Simulation summary

| Crystal | Symmetry | Theory | Remark | Result |
|---|---|---|---|---|
| cubic In₄GeS₄ | No. 205 | HSE06 | - | magnetic moment 0.0 μB per atom |
| monoclinic AgCuF₄ | No. 14 | Boltzmann equation in r²SCAN+U | without scattering by spins | ratio of κ_ph along the most conductive direction to that along the least conductive (300 K, Boltzmann equation, r²SCAN+U) 1.88; κ_lat along the lowest-conductivity axis (T = 300 K, BTE, r²SCAN+U) 1.75 W m-1 K-1; average lattice thermal conductivity at 300 K (r2SCAN+U) 2.42 W m-1 K-1 |
| monoclinic Tb₅Te₆ | No. 12 | r²SCAN+rVV10 | - | mean atomic volume 31 A^3/atom |
| Zr3MoN6 | Cmc21 | r2SCAN | - | r2SCAN phonon thermal conductivity in the a direction at 300 K from Boltzmann transport theory 7.49 W m-1 K-1; r2SCAN lattice thermal conductivity κ_L in the b direction at 300 K from the phonon Boltzmann equation 5.02 W m-1 K-1; lattice thermal conductivity κ_L in the c direction at 300 K from the phonon BTE with the r2SCAN functional 7.84 W m-1 K-1; MFP below which phonons contribute 50% of κ_lat at 300 K (r²SCAN, BTE) 42.5 nm; average LTC at 300 K excluding isotope scattering, from r2SCAN Boltzmann transport calculations 6.86 W m-1 K-1; r2SCAN BTE 4ph share of heat-carrying phonon scattering at T = 300 K 3.0 % |
| monoclinic OsSbTe | No. 14 | r2SCAN | - | r2SCAN phonon thermal conductivity in the a direction at 300 K from Boltzmann transport theory 20.96 W m-1 K-1; r2SCAN lattice thermal conductivity κ_L in the b direction at 300 K from the phonon Boltzmann equation 20.40 W m-1 K-1; lattice thermal conductivity κ_L in the c direction at 300 K from the phonon BTE with the r2SCAN functional 21.05 W m-1 K-1; MFP below which phonons contribute 50% of κ_lat at 300 K (r²SCAN, BTE) 84.7 nm; average LTC at 300 K excluding isotope scattering, from r2SCAN Boltzmann transport calculations 21.74 W m-1 K-1; r2SCAN BTE 4ph share of heat-carrying phonon scattering at T = 300 K 3.5 % |
| triclinic IrSbSe₄ | No. 2 | r²SCAN+rVV10 | - | ΔH_f -0.2 eV/atom |
| Y4RuCd | F-43m | G0W0@r²SCAN | - | excited-electron lifetime at 2 eV from one-shot GW 4.47 fs; electron inelastic mean free path λ at 2 eV in the G0W0 approximation 0.4 nm; electron inelastic mean free path λ at 5 eV in the G0W0 approximation 0.1 nm; G0W0 hole lifetime at 2 eV 4.1 fs; hole IMFP at 2 eV (G0W0) 0.3 nm |
| monoclinic Ti₂Nb₅ | No. 12 | r2SCAN | - | mean atomic volume 18 A^3/atom |